ordered In₀.₅Al₀.₅P₀.₅Sb₀.₅ (No. 11), neutral vacant aluminum site, 32-atom cell, from the pure elements by HSE06 (remark: doubtful: it includes the strain energy of another functional's geometry) -> formation energy 1.84 eV
La₇YCo₃ (No. 143), neutral yttrium on the lanthanum site (site 3 of 3), 33-atom cell, from the pure elements by LDA (remark: doubtful: it includes the strain energy of another functional's geometry) -> formation energy 0.01 eV
YPt₃Ni₂ (No. 191), neutral vacant nickel site, 36-atom cell, from the pure elements by HSE06 (remark: doubtful: it includes the strain energy of another functional's geometry) -> formation energy 0.70 eV
LaPdGaN (No. 129), neutral vacant palladium site, 32-atom cell, from the pure elements by PET-OMAD-S (machine-learned potential) -> formation energy 1.81 eV
InGeGaTe3 (P3m1), neutral Te vacancy (next to 3 Ga and 3 Ge), 24-atom cell, from the pure elements by MS0 (remark: doubtful: it includes the strain energy of another functional's geometry) -> formation energy 1.70 eV
MnCr₂TeO₈ (No. 65), neutral vacant oxygen site (next to 2 Cr and 1 Te), 24-atom cell, from the pure elements by BLYP (remark: not the ground state; doubtful: it includes the strain energy of another functional's geometry) -> formation energy 2.57 eV
LuFe₄B (No. 191), neutral vacant lutetium site (20-fold site), 36-atom cell, from the pure elements by r2SCAN+rVV10 (remark: doubtful: it includes the strain energy of another functional's geometry) -> formation energy 5.39 eV
NbPd₁₄Au (No. 123), neutral niobium on the palladium site (site 2 of 5), 32-atom cell, from the pure elements by PBEsol -> formation energy -1.49 eV
Y₂Ni₃IrGe₄ (No. 115), neutral germanium on the nickel site (4-fold site), 30-atom cell, from the pure elements by SevenNet-0 (machine-learned potential) -> formation energy 1.01 eV
Ta₅Nb₄Pd (No. 123), neutral palladium on the niobium site (8-fold site), 40-atom cell, from the pure elements by r2SCAN+SOC (remark: doubtful: it includes the strain energy of another functional's geometry) -> formation energy -1.05 eV
Si₄C (No. 12), neutral vacant silicon site (site 3 of 4), 30-atom cell, Si-rich by SCAN+rVV10 (remark: doubtful: it includes the strain energy of another functional's geometry) -> formation energy 1.62 eV
Hf₃SSeTe₄ (No. 156), neutral vacant tellurium site (site 3 of 4), 36-atom cell, from the pure elements by rVV10 -> formation energy 3.08 eV
CsTlO₂ (No. 166), neutral thallium on the cesium site, 28-atom cell, from the pure elements by r²SCAN -> formation energy 1.05 eV
CrNi₁₄Ga (No. 123), neutral gallium on the nickel site (site 2 of 5), 32-atom cell, from the pure elements by PET-OMat-S (machine-learned potential) -> formation energy -1.15 eV
SnGe₉Si₂ (No. 115), neutral vacant tin site, 48-atom cell, from the pure elements by HSE06 (remark: doubtful: it includes the strain energy of another functional's geometry) -> formation energy 2.52 eV
In₁₂GaSn₃ (No. 123), neutral tin on the indium site (site 5 of 5), 32-atom cell, from the pure elements by r²SCAN -> formation energy 0.20 eV
CaNiGa₄ (No. 51), neutral calcium self-interstitial, 24-atom cell, from the pure elements by HSE06 (remark: doubtful: it includes the strain energy of another functional's geometry) -> formation energy 4.26 eV
MgCu₃Zn₉ (No. 2), neutral vacant zinc site (14-fold site), 26-atom cell, from the pure elements by MACE-MPA-0 (machine-learned potential) -> formation energy 0.65 eV
InSnI₃ (No. 148), neutral vacant indium site, 30-atom cell, from the pure elements by PET-OMAD-S (machine-learned potential) -> formation energy 0.19 eV
ordered Ba₀.₅Sr₀.₅PdZn (No. 164), neutral strontium on the barium site, 24-atom cell, from the pure elements by r²SCAN -> formation energy -0.04 eV
Y₂Sc₄Ge₃O₂ (No. 139), neutral vacant yttrium site, 33-atom cell, from the pure elements by PBEsol -> formation energy 3.52 eV
ordered Hf₀.₂₅Zr₀.₅Ti₀.₂₅N (No. 12), neutral vacant titanium site, 32-atom cell, from the pure elements by PET-OMAD-S (machine-learned potential) -> formation energy 3.18 eV
MoMn₂Al (No. 225), neutral molybdenum on the manganese site, 32-atom cell, from the pure elements by r²SCAN (remark: doubtful) -> formation energy 0.29 eV
RuPt₂ (No. 139), neutral ruthenium on the platinum site, 27-atom cell, Ru-rich by SevenNet-l3i5 (machine-learned potential) -> formation energy 0.10 eV